DFT results

[HSE06 hybrid DFT] K₂RhF₆ (P3̄m1, #164): theoretical bandgap energy = 2.2 eV
[HSE06 hybrid DFT] SrLaGaS₄ (P2₁/m, #11): theoretical bandgap energy = 2.4 eV
[HSE06 hybrid DFT] MnTaWO6 (P42nm): theoretical bandgap energy = 1.7 eV
[r2SCAN meta-GGA] RbSr(BH4)3 (Pna21): theoretical bandgap energy = 6.3 eV
[r2SCAN meta-GGA] Zr₂Mo₃Co (P6₃/mmc, #194): theoretical bandgap energy = 0.0 eV
[HSE06 hybrid DFT] K₃TlU₂Se₆ (C2/m, #12): theoretical bandgap energy = 1.6 eV
[HSE06 hybrid DFT] BaCu₄Sb₂ (R3̄m, #166): theoretical bandgap energy = 0.0 eV
[r2SCAN meta-GGA] Ca2Rh2Zn3 (C2/m): theoretical bandgap energy = 0.0 eV
[HSE06 hybrid DFT] Be3(AsO4)2·2H2O (C2/c): theoretical bandgap energy = 6.5 eV
[HSE06 hybrid DFT] BaPtV2O8 (C2/m): theoretical bandgap energy = 3.3 eV
[r2SCAN meta-GGA] RaSrCe2O6 (P21/m): theoretical bandgap energy = 2.5 eV
[HSE06 hybrid DFT] SrCa(OH)₂Cl₂ (P3m1, #156): theoretical bandgap energy = 6.7 eV
[r2SCAN meta-GGA] Na₃Cu₄S₄ (Pbam, #55): theoretical bandgap energy = 0.0 eV [lab value: band gap 0 eV (metallic, no gap)]
[r2SCAN meta-GGA] KLi₄Cu₃F₁₂ (Im3̄, #204): theoretical bandgap energy = 0.0 eV
[r2SCAN meta-GGA] MnAu8Ga2 (C2/m): theoretical bandgap energy = 0.0 eV
[r2SCAN meta-GGA] Na2MnGaS4 (I-4): theoretical bandgap energy = 1.1 eV
[HSE06 hybrid DFT] Y₄Sc₂C₃S₃ (C2/c, #15): theoretical bandgap energy = 0.6 eV
[HSE06 hybrid DFT] LaCO (C2/m, #12): theoretical bandgap energy = 4.4 eV
[HSE06 hybrid DFT] Sr₂Pb₂Cu₂RuO₈Cl (P4/mmm, #123): theoretical bandgap energy = 1.1 eV
[HSE06 hybrid DFT] PdCr(NH₃)₄O₄ (I4₁/amd, #141): theoretical bandgap energy = 4.0 eV
[r2SCAN meta-GGA] V₂RuN (R3m, #160): theoretical bandgap energy = 0.0 eV
[r2SCAN meta-GGA] Mo₆GaAl (Pm3̄, #200): theoretical bandgap energy = 0.0 eV
[r2SCAN meta-GGA] CePm₂Sm₃N₆ (C2/m, #12) (remark: 4f levels left out): theoretical bandgap energy = 0.0 eV
[HSE06 hybrid DFT] Pr₂Y₂BBr₅ (C2/m, #12) (remark: 4f levels left out): theoretical bandgap energy = 0.0 eV
[HSE06 hybrid DFT] Bi₅Nb₂O₁₂ (C2/m, #12): theoretical bandgap energy = 1.6 eV
[HSE06 hybrid DFT] Rb4P21I (Cmcm): theoretical bandgap energy = 1.9 eV
[HSE06 hybrid DFT] C17H14ClNO (P21): theoretical bandgap energy = 4.2 eV
[HSE06 hybrid DFT] PdPt₂F₉ (C2, #5): theoretical bandgap energy = 1.1 eV
[GW (G₀W₀@r²SCAN)] LaScGe₂O₇ (C2, #5): theoretical bandgap energy = 6.5 eV
[HSE06 hybrid DFT] LiAc₃Fe₂O₉ (P3̄m1, #164): theoretical bandgap energy = 0.0 eV
[HSE06 hybrid DFT] CsLiFe₂Cl₈ (C2/m, #12): theoretical bandgap energy = 3.5 eV
[HSE06 hybrid DFT] Ce₃CuSiS₇ (P6₃, #173): theoretical bandgap energy = 2.6 eV